DFT results

| formula | symmetry | functional | result | measured |
|---|---|---|---|---|
| CaNb4O11 | P6322 | r2SCAN shifted to the HSE06 gap | ordinary refractive index at 589 nm 2.28; refractive index at 589 nm for light polarized along c 2.37 | - |
| NaTi2(P2O7)2 | P1, No. 1 | r2SCAN+U shifted to the HSE06 gap | 589 nm refractive index for polarization 40° off the c-axis 1.60; refractive index at 589 nm for light polarized at 37° to b 1.66; index of refraction at 589 nm along a principal axis tilted 35° from a 1.76 | - |
| RaSrP6 | Cm, No. 8 | r2SCAN shifted to the HSE06 gap | 589 nm refractive index for polarization 8° off the c-axis 3.31; real part of the refractive index for E ∥ b at 589 nm 3.60; refractive index nearly perpendicular to (100) at a wavelength of 589 nm 3.71 | - |
| CaMg2BiP | P3m1 | r2SCAN shifted to the HSE06 gap+SOC | ordinary refractive index at 589 nm 3.69; refractive index at 589 nm for light polarized along c 3.84 | - |
| BaGa2Ge2O8 | P21/c, No. 14 | r2SCAN shifted to the HSE06 gap | 589 nm refractive index for polarization 5° off the c-axis 1.68; refractive index nearly perpendicular to (100) at a wavelength of 589 nm 1.69; real part of the refractive index for E ∥ b at 589 nm 1.69 | - |
| Na4HgSb2 | R-3m, No. 166 | r2SCAN+rVV10 shifted to the HSE06 gap | ordinary refractive index at 589 nm 2.61; refractive index at 589 nm for light polarized along c 4.62 | - |
| ScSe2Br2 | P-1, No. 2 | r2SCAN+rVV10 shifted to the HSE06 gap | index of refraction at 589 nm along a principal axis tilted 10° from a 2.75; refractive index at 589 nm for light polarized at 24° to b 3.02; 589 nm refractive index for polarization 18° off the c-axis 3.58 | - |
| Na2FeGeCl6 | P1 | r2SCAN+U shifted to the HSE06 gap | refractive index at 589 nm for light polarized at 27° to b 1.95; 589 nm refractive index for polarization 56° off the c-axis 1.96; index of refraction at 589 nm along a principal axis tilted 23° from a 1.97 | - |
| LiYMgCl6 | P-31c, No. 163 | r2SCAN shifted to the HSE06 gap | ordinary refractive index at 589 nm 1.76; refractive index at 589 nm for light polarized along c 1.74 | - |
| Fe13Ti7O30 | P1 | r2SCAN+U shifted to the HSE06 gap | refractive index at 589 nm for light polarized at 11° to b 2.46; index of refraction at 589 nm along a principal axis tilted 17° from a 2.59; 589 nm refractive index for polarization 3° off the c-axis 2.62 | - |
| ordered ZnSiSb0.5As1.5 | C2, No. 5 | r2SCAN shifted to the HSE06 gap | n(589 nm, E ⊥ ab) 3.94; real part of the refractive index for E ∥ b at 589 nm 4.03; a-axis refractive index at 589 nm 4.20 | - |
| BaB2Se4 | Cccm, No. 66 | r2SCAN+rVV10 shifted to the HSE06 gap | a-axis refractive index at 589 nm 2.51; real part of the refractive index for E ∥ b at 589 nm 2.35; refractive index at 589 nm for light polarized along c 2.34 | - |
| Sr4BiSbO | I4mm | r2SCAN+rVV10 shifted to the HSE06 gap | ordinary refractive index at 589 nm 3.34; refractive index at 589 nm for light polarized along c 3.22 | - |
| Ag2MnF5 | C2/c | r2SCAN+U shifted to the HSE06 gap | refractive index at 589 nm for light polarized along c 1.66; real part of the refractive index for E ∥ b at 589 nm 1.76; index of refraction for 589 nm light polarized perpendicular to the bc-plane 1.77 | - |
| SnV2Cl6 | C2/m, No. 12 | r2SCAN+U+rVV10 shifted to the HSE06 gap | index of refraction at 589 nm along a principal axis tilted 37° from a 1.97; real part of the refractive index for E ∥ b at 589 nm 2.07; 589 nm refractive index for polarization 48° off the c-axis 2.11 | - |
| NbHBr6 | P-1, No. 2 | r2SCAN+rVV10 shifted to the HSE06 gap | index of refraction at 589 nm along a principal axis tilted 37° from a 2.34; refractive index at 589 nm for light polarized at 24° to b 2.84; 589 nm refractive index for polarization 30° off the c-axis 3.02 | - |
| C4H9Br2NO2Pb2 | P-1 | r2SCAN+rVV10 shifted to the HSE06 gap | refractive index nearly perpendicular to (100) at a wavelength of 589 nm 1.94; refractive index at 589 nm for light polarized at 13° to b 1.99; 589 nm refractive index for polarization 15° off the c-axis 2.04 | - |
| Fr2NaMo3F12 | R-3m, No. 166 | r2SCAN+U shifted to the HSE06 gap | ordinary refractive index at 589 nm 1.56; refractive index at 589 nm for light polarized along c 1.59 | - |
| Cr(SO4)2 | P1, No. 1 | r2SCAN+U shifted to the HSE06 gap | 589 nm refractive index for polarization 32° off the c-axis 1.05; index of refraction at 589 nm along a principal axis tilted 25° from a 1.31; refractive index at 589 nm for light polarized at 33° to b 1.53 | - |
| narsarsukite (Na2TiSi4O11) | - | r2SCAN shifted to the HSE06 gap | ordinary refractive index at 589 nm 1.64; refractive index at 589 nm for light polarized along c 1.81 | refractive index 1.612 (narsarsukite, at 589 nm, tetragonal) |
| LiScUSe4 | Imma, No. 74 | r2SCAN+rVV10 shifted to the HSE06 gap | a-axis refractive index at 589 nm 2.67; real part of the refractive index for E ∥ b at 589 nm 2.98; refractive index at 589 nm for light polarized along c 2.71 | - |
| AgCdCl4 | P21/c, No. 14 | r2SCAN+rVV10 shifted to the HSE06 gap | real part of the refractive index for E ∥ b at 589 nm 1.48; 589 nm refractive index for polarization 55° off the c-axis 1.82; index of refraction at 589 nm along a principal axis tilted 27° from a 2.55 | - |
| Rb2KNpO4 | C2/m, No. 12 | r2SCAN shifted to the HSE06 gap | index of refraction at 589 nm along a principal axis tilted 28° from a 1.73; 589 nm refractive index for polarization 41° off the c-axis 1.88; real part of the refractive index for E ∥ b at 589 nm 1.96 | - |
| SmSBr | Pmmn, No. 59 | r2SCAN+rVV10 shifted to the HSE06 gap | a-axis refractive index at 589 nm 2.25; real part of the refractive index for E ∥ b at 589 nm 2.30; refractive index at 589 nm for light polarized along c 2.14 | - |